MgS (P42/mnm), (101) surface, 10.5 Å film
functional: DFT-r2SCAN
ionization potential (IP): 6.5 eV

MgCrP₂O₇ (C2, No. 5)
functional: PBEsol+U
highest spin moment of any atom: 3.844 μB

VAu₃ (P4/nmm, No. 129), (100)-oriented surface, 6.2 Å film
functional: DFT-r2SCAN
surface formation energy: 1.2 J m⁻²

chalcopyrite ZnGeP₂, Ga_Zn defect, 1 in 10
functional: DFT (LDA)
calculated largest E_g near the Fermi energy: 1.079 eV
calculated occupied-unoccupied gap: 0.000 eV
expt.: undoped ZnGeP2 (chalcopyrite, I-42d): band gap = 2.1 eV